{"formula": "a-InGaZnO4 at a low density of 5.24 g/cm³", "case": "Zn atom (bonded to 4 O; 3.29 Å from the defect) at interstitial H (charge -1; as H on metal; nearest metals Ga at 1.6 Å, Zn at 3.1 Å, Zn at 3.2 Å, Ga at 3.2 Å and Zn at 3.3 Å)", "xc": "r²SCAN", "remark": "such values missed their lab check; a learned potential made the glass; usually not the lowest form at this charge", "electric quadrupole interaction constant C_Q(⁶⁷Zn) [MHz]": -19.2, "EFG asymmetry parameter η": 0.58}